First-principles data

c-silicon, defect pair of a substitutional gold atom and a substitutional selenium atom, charge 0, spin 1/2, about Cs symmetry, nucleus: Si with 4 Si at 2.36 to 2.37 Å, 5.9 Å from the atom with the most spin, mean of 2 alike by PBEsol on HSE06 geometries (remark: not a gapped ground state in this method; sensitive to the k-mesh) => net spin on the atom (in its Voronoi cell) 0.030 electrons
monoclinic hafnium oxide, defect pair of a barium atom occupying a hafnium lattice site and a nitrogen atom occupying an oxygen lattice site, charge +2, spin 1/2, on the O site with 3 Hf at a mean 2.08 Å, about C1 symmetry, nucleus: Hf with 6 O at 2.00 to 2.22 Å, 3.26 Å from the atom with the most spin by PBEsol on HSE06 geometries => net spin on the atom (in its Voronoi cell) 0.008 electrons
zinc-blende gallium arsenide, tungsten atom occupying a gallium lattice site, charge 0, spin 1/2, about D2d symmetry, nucleus: Ga with 4 As at 2.45 to 2.47 Å, 4.02 Å from the atom with the most spin, mean of 8 alike by PBEsol on HSE06 geometries (remark: the ground state is unsure) => net spin on the atom (in its Voronoi cell) 0.005 electrons
A-type lanthanum oxide, bismuth atom occupying a lanthanum lattice site, charge +1, spin 1/2, about C3v symmetry, nucleus: Bi with 4 O at 2.13 to 2.14 Å, part of the defect, 2.13 Å from the atom with the most spin by DD-PBE0 on HSE06 geometries (remark: this charge is never the stable one) => net spin on the atom (in its Voronoi cell) 0.192 electrons